First-principles data

Q: What does r2SCAN give for the 11 O atoms (those within 4 Å of the defect) at interstitial H (charge -1; as H on metal; nearest metals Zn at 1.7 Å, Zn at 1.7 Å, Zn at 2.6 Å, Zn at 2.8 Å and Zn at 3.3 Å) in amorphous InGaZnO$_4$ (remark: not checked against measurements; a learned potential made the glass; usually not the lowest form at this charge; includes a lasting rearrangement of the glass; without the cell's charged background, about 0.2 eV higher per unit of positive charge)?
A: The site-averaged initial-state O 1s CLBE shift relative to the same sites without the defect is 0.01 eV.